DFT results

compound, symmetry, case, method, remark, result
monoclinic HfO2, P21/c, "Si_Hf–H_i pair, total magnetic moment 1 μB for q = 0 and 0 μB for q = -1", DD-r2SCAN + one-dimensional multiphonon theory with HSE06 coupling, "one charge is never the lowest (negative U); one vibration describes it poorly; such values missed their lab check badly, and real capture can be far faster", "direct non-radiative multiphonon capture cross-section for electrons at 300 K, defect initially in charge state 0 5.8e-17 cm²"
zinc-blende GaAs, F-43m, "Cu on Ga's site next to interstitial H, net spin 1 μB at charge 0 and 0 μB at charge -1", DD-r2SCAN + one-dimensional multiphonon theory with HSE06 coupling, "from an extrapolated curve; such values missed their lab check badly, and real capture can be far faster", "hole trapping cross-section at 300 K, direct multiphonon mechanism, trap charge -1 before capture 6.8e-15 cm²"